1. Sr₃Pd₃Ga₂Sn (Imm2): DFT (PBEsol) formation energy -0.64 eV/atom
2. Sc₆MnZnN₂ (R32): DFT (r2SCAN) formation energy -1.00 eV/atom
3. Co₂AlSi (Fm3̄m), FM state: rVV10 formation energy -0.51 eV/atom
4. GePb₅C₅Sn (Pmm2): hybrid DFT (HSE06) (remark: doubtful: it includes the strain energy of another functional's geometry) formation energy 1.27 eV/atom
5. Cu₂Au₃Sb (Cmmm): BEEF-vdW formation energy 0.05 eV/atom
6. Ti₂CrN (P6₃/mmc): PET-OMat-S (machine-learned potential) formation energy -0.78 eV/atom
7. Y₂CoIn₈ (P4/mmm): rVV10 (remark: doubtful: it includes the strain energy of another functional's geometry) formation energy -0.27 eV/atom
8. Co₃Rh₂PtNi₂ (Cm): hybrid DFT (HSE06) (remark: doubtful: it includes the strain energy of another functional's geometry) formation energy -0.21 eV/atom